Computed values

zircon-type thulium vanadate, (100) surface, 3.5 Å thick film / PBEsol / mean distance to the closest neighbouring atom 1.793 Å / vertical distance between the film's topmost and bottommost nuclei 2.503 Å / closest atom–atom distance 1.695 Å
MgMo₂Si₂ (#127), (100) surface, 6.6 Å thick film / r²SCAN / mean distance to the closest neighbouring atom 2.495 Å / vertical distance between the film's topmost and bottommost nuclei 5.149 Å / closest atom–atom distance 2.452 Å
Ga₄InP₂Sb₃ (#160), (112̄0) surface, 6.3 Å thick film / r²SCAN / mean distance to the closest neighbouring atom 2.484 Å / vertical distance between the film's topmost and bottommost nuclei 4.924 Å / closest atom–atom distance 2.310 Å
BaSe₂Zn (#84), (101) surface, 8.5 Å thick film / HSE06 / mean distance to the closest neighbouring atom 2.605 Å / vertical distance between the film's topmost and bottommost nuclei 6.785 Å / closest atom–atom distance 2.306 Å
HfTiCu (P4/nmm), (110) surface, 4.3 Å film / r²SCAN / mean distance to the closest neighbouring atom 2.487 Å / vertical distance between the film's topmost and bottommost nuclei 2.061 Å / closest atom–atom distance 2.423 Å
Bi₄SeY₅ (#87), (110) surface, 20.6 Å thick film / r²SCAN / mean distance to the closest neighbouring atom 3.023 Å / vertical distance between the film's topmost and bottommost nuclei 19.78 Å / closest atom–atom distance 2.834 Å
Al₂As₂InSb (#119), (100) surface, 4.2 Å thick film / HSE06 / mean distance to the closest neighbouring atom 2.487 Å / vertical distance between the film's topmost and bottommost nuclei 3.451 Å / closest atom–atom distance 2.395 Å
Bi₂OSr₄ (#107), (100) surface, 7.5 Å thick film / r²SCAN / mean distance to the closest neighbouring atom 2.818 Å / vertical distance between the film's topmost and bottommost nuclei 5.509 Å / closest atom–atom distance 2.469 Å
Zr5Mo (P4/mmm), (101) surface, 9.5 Å film / r²SCAN / mean distance to the closest neighbouring atom 2.894 Å / vertical distance between the film's topmost and bottommost nuclei 8.338 Å / closest atom–atom distance 2.639 Å
hafnium oxide (#31), (010) surface, 10.2 Å thick film / HSE06 / mean distance to the closest neighbouring atom 2.014 Å / vertical distance between the film's topmost and bottommost nuclei 9.653 Å / closest atom–atom distance 1.975 Å
GaAl2C (P63/mmc), (10-10) surface, 10.6 Å film / r²SCAN / mean distance to the closest neighbouring atom 2.169 Å / vertical distance between the film's topmost and bottommost nuclei 9.049 Å / closest atom–atom distance 1.994 Å
KO₄Rb₂Tc (#82), (100) surface, 6.3 Å thick film / r²SCAN / mean distance to the closest neighbouring atom 2.149 Å / vertical distance between the film's topmost and bottommost nuclei 4.767 Å / closest atom–atom distance 1.777 Å
zinc aluminum selenide (#121), (101) surface, 9.7 Å thick film / HSE06 / mean distance to the closest neighbouring atom 2.338 Å / vertical distance between the film's topmost and bottommost nuclei 8.937 Å / closest atom–atom distance 2.255 Å
MgPtPdAl (F-43m), (110) surface, 4.4 Å film / r²SCAN / mean distance to the closest neighbouring atom 2.582 Å / vertical distance between the film's topmost and bottommost nuclei 2.756 Å / closest atom–atom distance 2.527 Å
BPSe4 (I-4), (100) surface, 8.4 Å film / r²SCAN / mean distance to the closest neighbouring atom 2.063 Å / vertical distance between the film's topmost and bottommost nuclei 8.624 Å / closest atom–atom distance 1.992 Å
AlLa₃Zn₂ (#123), (110) surface, 10.4 Å thick film / r²SCAN / mean distance to the closest neighbouring atom 3.169 Å / vertical distance between the film's topmost and bottommost nuclei 8.107 Å / closest atom–atom distance 3.061 Å
Nb2Se (P4/nmm), sheet, 2 layers / r²SCAN+D3(BJ) / mean distance to the closest neighbouring atom 2.715 Å / geometric thickness (center to center of the outermost atoms) 17.06 Å / average interlayer spacing 9.874 Å
Mo₂Ti₂V (#166), (0001) surface, 4.5 Å thick film / r²SCAN / mean distance to the closest neighbouring atom 2.423 Å / vertical distance between the film's topmost and bottommost nuclei 3.226 Å / closest atom–atom distance 2.363 Å
Cu₄PdPt₅ (#123), (110) surface, 7.7 Å thick film / r²SCAN / mean distance to the closest neighbouring atom 2.615 Å / vertical distance between the film's topmost and bottommost nuclei 5.968 Å / closest atom–atom distance 2.584 Å
Al₂O₆W (#162), (112̄0) surface, 7.2 Å thick film / HSE06 / mean distance to the closest neighbouring atom 1.804 Å / vertical distance between the film's topmost and bottommost nuclei 6.796 Å / closest atom–atom distance 1.716 Å
GaAl2N2P (P3m1), (11-20) surface, 10.0 Å film / r²SCAN / mean distance to the closest neighbouring atom 1.947 Å / vertical distance between the film's topmost and bottommost nuclei 9.822 Å / closest atom–atom distance 1.819 Å
BaLaBi (I4/mmm), (100) surface, 7.4 Å film / r²SCAN / mean distance to the closest neighbouring atom 3.451 Å / vertical distance between the film's topmost and bottommost nuclei 6.140 Å / closest atom–atom distance 3.269 Å
ClEuF (#129), (100) surface, 6.0 Å thick film / PBEsol / mean distance to the closest neighbouring atom 2.548 Å / vertical distance between the film's topmost and bottommost nuclei 5.092 Å / closest atom–atom distance 2.298 Å
RuCoGaGe (F-43m), (110) surface, 8.3 Å film / r²SCAN / mean distance to the closest neighbouring atom 2.461 Å / vertical distance between the film's topmost and bottommost nuclei 6.706 Å / closest atom–atom distance 2.385 Å